First-principles data

Crystal	Space group	Case	Functional	Remark	Result
LaAuZnGa2	I-4m2, tetragonal	lattice parameters set to LaCuZnGa2 values	HSEsol	-	density of electronic states g(E) within roughly 0.2 eV on either side of the Fermi level 0.285 states/eV per atom
BaAl	I4/mmm	-	LDA+SOC	-	density of electronic states g(E) within roughly 0.2 eV on either side of the Fermi level 0.855 states/eV per atom
WRh	P4/mmm, tetragonal	-	LAK	-	density of electronic states g(E) within roughly 0.2 eV on either side of the Fermi level 0.458 states/eV per atom; average vF 7.440 10⁵ m/s
YCoAl2	Cmcm, orthorhombic	-	HSE12s	-	density of electronic states g(E) within roughly 0.2 eV on either side of the Fermi level 0.551 states/eV per atom
TiCu	P21/m	on the lattice of TiPt	optB86b-vdW	-	density of electronic states g(E) within roughly 0.2 eV on either side of the Fermi level 1.204 states/eV per atom; average vF 2.596 10⁵ m/s; DOS spin polarization near EF 5.07 %; maximum atom-resolved spin moment 0.211 μB
cesium hexabromotungstate(V)	R-3m, rhombohedral	+1.5% (0001) biaxial strain	r²SCAN	-	density of electronic states g(E) within roughly 0.2 eV on either side of the Fermi level 1.361 states/eV per atom; strain-induced change in total energy 1.190 meV atom⁻¹; avg. in-plane stress (+ = tension) 0.288 GPa
Sc4AsP2Te	Cmmm, orthorhombic	-	HISS	-	density of electronic states g(E) within roughly 0.2 eV on either side of the Fermi level 0.216 states/eV per atom
CaZr2Pt2	I4/mmm	-	PBEsol	-	density of electronic states g(E) within roughly 0.2 eV on either side of the Fermi level 0.513 states/eV per atom; G_Hill 36.76 GPa; polycrystalline Young's modulus (Hill) 99.77 GPa; C11 182.8 GPa; C12 77.04 GPa; C13 95.18 GPa
Mo2RhIr	Pmmm	-	LDA	-	density of electronic states g(E) within roughly 0.2 eV on either side of the Fermi level 0.500 states/eV per atom; average vF 6.081 10⁵ m/s
rocksalt niobium carbide	Fm-3m, cubic	+2% equibiaxial strain in (110), other strain components zero	PBEsol	-	density of electronic states g(E) within roughly 0.2 eV on either side of the Fermi level 0.377 states/eV per atom; average vF 7.850 10⁵ m/s; orientationally averaged unscreened plasma frequency 7.320 eV; direction-averaged ρλ 7.335 10⁻¹⁶ Ω m²; strain-induced change in total energy 20.12 meV atom⁻¹; avg. in-plane stress (+ = tension) 13.92 GPa
PtAgCu6	P4/mmm, tetragonal	-	r2SCAN-L	-	density of electronic states g(E) within roughly 0.2 eV on either side of the Fermi level 0.262 states/eV per atom
Ti5Zn	P4/mmm, tetragonal	-	r²SCAN	-	density of electronic states g(E) within roughly 0.2 eV on either side of the Fermi level 1.296 states/eV per atom; orientationally averaged unscreened plasma frequency 3.920 eV; ħω_p,ab 4.200 eV; Drude plasma frequency for light polarized along c 3.288 eV; direction-averaged ρλ 9.230 10⁻¹⁶ Ω m²; resistivity–mean free path product in the basal plane 7.498 10⁻¹⁶ Ω m²
Ta2AuAl	Cmm2	-	HSEsol+SOC	-	density of electronic states g(E) within roughly 0.2 eV on either side of the Fermi level 0.351 states/eV per atom; average vF 5.089 10⁵ m/s
Cu5Ga	Cmmm, orthorhombic	-	r²SCAN	-	density of electronic states g(E) within roughly 0.2 eV on either side of the Fermi level 0.304 states/eV per atom
TiNiCuIn	F-43m, cubic	-	AM05	-	density of electronic states g(E) within roughly 0.2 eV on either side of the Fermi level 0.490 states/eV per atom; average vF 3.067 10⁵ m/s
MgSn	P-6m2, hexagonal	-	PBEsol+SOC	-	density of electronic states g(E) within roughly 0.2 eV on either side of the Fermi level 0.467 states/eV per atom
BaY3Pd	Pm-3m	-	TPSS	doubtful	density of electronic states g(E) within roughly 0.2 eV on either side of the Fermi level 1.401 states/eV per atom
MoNi	Pmma, orthorhombic	lattice parameters set to MoRh values	PBEsol	-	density of electronic states g(E) within roughly 0.2 eV on either side of the Fermi level 1.038 states/eV per atom
Mg4LaAl3	P4/mmm	-	r²SCAN	-	density of electronic states g(E) within roughly 0.2 eV on either side of the Fermi level 0.362 states/eV per atom
3R-tantalum disulfide	R3m, rhombohedral	+2% equibiaxial strain in (0001), other strain components zero	rev-vdW-DF2	-	density of electronic states g(E) within roughly 0.2 eV on either side of the Fermi level 0.831 states/eV per atom; average vF 2.469 10⁵ m/s; strain-induced change in total energy 13.07 meV atom⁻¹; avg. in-plane stress (+ = tension) 5.190 GPa
In2Ga	C2/m, monoclinic	-	optB86b-vdW	-	density of electronic states g(E) within roughly 0.2 eV on either side of the Fermi level 0.418 states/eV per atom
TaV2N3	R32, rhombohedral	-	LDA	-	density of electronic states g(E) within roughly 0.2 eV on either side of the Fermi level 0.128 states/eV per atom
HfSi2	P6422	on the lattice of TaSi2	SCAN+rVV10	-	density of electronic states g(E) within roughly 0.2 eV on either side of the Fermi level 0.320 states/eV per atom
WP2	Immm	on the lattice of TaP2	r2SCAN+rVV10	-	density of electronic states g(E) within roughly 0.2 eV on either side of the Fermi level 0.525 states/eV per atom